First-principles data

1T-TiS2 [P-3m1], Zn substituting for Ti, 1 in 9 | vdW-DF-cx (remark: doubtful: it includes the strain energy of another functional's geometry) | ΔE_sub 4.40 eV
Sn2S3, Sb substituting for S (2-fold site) in a sheet, 1 in 18 | MACE-MPA-0 (machine-learned potential) | ΔE_sub 1.25 eV